Simulation summary

According to r2SCAN, Ce2Si3 in Imm2 has a magnetic moment per atom of 0.0 Bohr magnetons per atom.

According to r2SCAN, ZnInGeN3 in P21 has a magnetic moment per atom of 0.0 Bohr magnetons per atom.

According to r2SCAN, HfCu2 in I4/mmm has a magnetic moment per atom of 0.0 Bohr magnetons per atom.

According to r2SCAN, Ca2(O2)(OH)2 in C2/m has a magnetic moment per atom of 0.0 Bohr magnetons per atom.

At the r2SCAN level, ReRh in Pbcm shows a magnetic moment per atom of 0.0 Bohr magnetons per atom.

At the r2SCAN level, Ag5GaSi2O8 in P-4 shows a magnetic moment per atom of 0.0 Bohr magnetons per atom.

At the r2SCAN level, hafnium carbonate in P21/c shows a magnetic moment per atom of 0.0 Bohr magnetons per atom.

According to r2SCAN, MnScHf3N5 in R3m (remark: the magnetic order is undecided) has a magnetic moment per atom of 0.0 Bohr magnetons per atom.

At the r2SCAN level, ordered Ba0.75Ca0.25O in Amm2 shows a magnetic moment per atom of 0.0 Bohr magnetons per atom.

At the r²SCAN+rVV10 level, CsHf2Ti4GaSi9Te2 in Imm2 shows a magnetic moment per atom of 0.0 Bohr magnetons per atom.

According to r²SCAN+rVV10, AgMgInSe3 in Cm has a magnetic moment per atom of 0.0 Bohr magnetons per atom.

According to r2SCAN, Ho6MnBi2 in P-62m (remark: 4f moments left out) has a magnetic moment per atom of 0.1 Bohr magnetons per atom.